When a C interstitial adjacent to As on a lattice site (Cᵢ–As_{C}) in cubic diamond (C) (lowest-energy configuration for each charge state) is calculated with DD-r2SCAN (remark: the spin is unsure), the lowest principal elastic dipole moment at charge +1 and E_F = E_v (positive sign: defect expands the lattice) is 43.4 eV, the intermediate principal value of the elastic dipole tensor (positive = expansive) for charge state +1, Fermi level at the VBM is 48.8 eV and the highest principal component of the elastic dipole tensor, P_max (charge state +1, Fermi level at the valence band maximum, positive for expansion of the host) is 94.6 eV.

We ran HSE06 (relaxed in HSE06) on interstitial O in amorphous InGaZnO4 of low density (5.24 g/cm³) (remark: a learned potential made the glass; not checked against measurements, and a related check on crystals missed) and found that its σ[ε(0/-1)], site-to-site is 0.29 eV and its site-to-site spread (1σ) in the (0/-1) defect level position above E_v is 0.28 eV.

We ran rev-vdW-DF2 on an ordered monolayer of the phosphonic acid C12H11O3P (R-PO(OH)2 → RPO3H* + ½ H2, R = biphenyl-4-yl) on bare Pt(111) surface (molecules packed at 5 per nm², 2 to a cell) (remark: includes a rearrangement of the surface) and found that its avg. no. of bonds to substrate is 2.5 per molecule and its average length of the bonds between the molecule's oxygen and surface platinum is 2.27 Å.

We ran r²SCAN on an O atom (bonded to 3 In and 1 Zn; 3.85 Å from the defect) at interstitial H (charge -1; as a hydroxyl; nearest metals In at 2.2 Å, In at 2.5 Å, Zn at 2.5 Å, In at 2.9 Å and Zn at 3.2 Å) in a-In-Zn-O (cation ratio In:Zn = 2:1) (remark: not checked against measurements; a learned potential made the glass; it may ionize in a larger cell; metals trap two of the electrons, and in HSE06 such forms are almost never as stable as charge +1; without the cell's charged background, about 0.2 eV higher per unit of positive charge; with the core hole its sign may differ) and found that its ΔE_B(O 1s, initial state) with respect to the pristine-film O average is 0.41 eV and its defect-induced initial-state shift in the O 1s binding energy of the same atom is 0.17 eV.

When one impact of a neutral 50 eV Ar atom on dimerized Si(100) (2×1) with a single Br chemisorbed on every dimer atom (incident at 55° from the normal, on a line that passes 1.80 Å from Br 2.1 Å above the top and 1.84 Å from Br 2.1 Å above the top, slab at 0 K) is calculated with r2SCAN molecular dynamics (remark: one trajectory, not a mean), the Ar projectile depth at deepest penetration (from the topmost host atom, positive downward) is 1.29 Å, the closest approach d_min of the incident particle to any Br atom is 1.94 Å, the closest approach d_min of the incident particle to any Si atom is 1.52 Å, the maximum E_recoil over all Si atoms of the slab is 12.08 eV and the maximum E_recoil over all Br atoms of the slab is 2.68 eV.

When GaAlAs2 (P-4m2) with Be on 3.12% of the Al sites (3.4×10²⁰ cm⁻³) (ordered alloy, periodic array of neutral dopants, at the undoped r2SCAN lattice, no spin-orbit coupling) is calculated with LAK on r2SCAN geometries (remark: not checked against measurements), the shift of the valence band maximum on doping, referenced to the host atomic cores is 0.049 eV, the retained spectral weight at the valence band maximum (VBM) is 98 %, the percentage contribution of beryllium to the valence band maximum (VBM) is 0.6 %, the doping-induced conduction band edge shift (aligned at the host cores) is 0.022 eV, the Bloch character retained by the conduction band edge is 100 % and the atom-projected weight of Be at the conduction band edge E_C is 0.1 %.

When the reaction Ni(tmeda)Cl₂* + AlH(CH₃)₂* → Ni(tmeda)Cl* + AlH(CH₃)₂Cl* on Al-terminated NiAl(100) (tmeda: tetramethylethylenediamine) is calculated with RPBE//rev-vdW-DF2 (remark: this method puts whole depositions too far uphill; a bond is so stretched that an adsorbate may be little more than its pieces), the reaction energy relative to isolated adsorbed species, without coadsorbate interactions is -0.17 eV.

When the band of the Si-O stretch of OH bonded to Si (mixed with the motion of the slab's own bonds; bend of OH bonded to Si; the higher in wavenumber of 2 such; 5 modes per cell) at the reacting site before the step Sn-O-H* + HfCl4 → Sn-O-HfCl3* + HCl (earlier: SnCl4 binds at O-H and loses Cl as HCl, then H2O replaces the grafted group's Cl with OH, releasing HCl (three times)) on α-cristobalite SiO₂(101) surface with 4.9 single silanol groups per nm² (cell covering 1.6 square nanometres) is calculated with r2SCAN+rVV10 (remark: such values missed their lab check in r2SCAN+rVV10), the harmonic band position averaged over modes with intensities as weights is 977 cm-1 and the vibrational wavenumber in the harmonic approximation with hydrogen exchanged for deuterium is 904 cm-1.

When the recoil ejection of AlF from the surface of pristine Al(110) after an uptake of 13.3 F atoms nm⁻² (whole AlF group kicked away from the surface along its normal, ligands shared with neighbours included, 1 Al-Al, 5 Al-F and 1 F-Al surface bonds, Al 2.37 Å below the topmost atom, 0.90 nm² slab cell at 0 K) is calculated with r2SCAN molecular dynamics (remark: not checked against measurements), the outward translational energy of desorbed AlF (estimated, 12.36 eV recoil) is 0.52 eV, the outward translational energy of desorbed AlF (estimated, 13.07 eV recoil) is 2.08 eV and the outward translational energy of desorbed AlF (estimated, 14.61 eV recoil) is 4.21 eV.

When the band of the Hf-O stretch of OH bonded to two Hf (one mode per cell) at the reacting site after the step O-H* + HfCl4 → O-HfCl3* + HCl on amorphous HfO₂ with a surface OH density of 6.7 nm⁻² (cell covering 1.2 square nanometres) is calculated with r2SCAN+rVV10 (remark: one small patch, and a learned potential made the glass; the product may have lower forms), the mean bond length ⟨r⟩ of the stretching bonds is 2.098 Å and the bond-parallel Cartesian force constant k_∥ between the two bonded atoms is 8.5 eV/Å².

When the reaction Sc(Me-amd)Cp2* → Sc(CH3NC(CH3)NCH2)Cp2* + H* on Sc/Si-terminated ScSi(010) (axes c < a < b) (Me-amd: N,N'-dimethylacetamidinate) is calculated with RPBE//rev-vdW-DF2 (remark: further bonds break past the saddle), the E_TS − E(gas-phase reactant) is 1.16 eV.

When an O atom (bonded to 2 In and 1 Ga; 3.65 Å from the defect) at interstitial H (charge +1; as a hydroxyl; nearest metals Ga at 2.3 Å, Ga at 2.4 Å, Ga at 2.7 Å, Ga at 2.8 Å and In at 2.9 Å) in a-In-Ga-O (cation ratio In:Ga = 1:1) is calculated with r²SCAN (remark: not checked against measurements; a learned potential made the glass; without the cell's charged background, about 0.2 eV higher per unit of positive charge; with the core hole its sign may differ), the ΔE_B(O 1s, initial state) with respect to the pristine-film O average is -0.07 eV and the defect-induced initial-state shift in the O 1s binding energy of the same atom is 0.21 eV.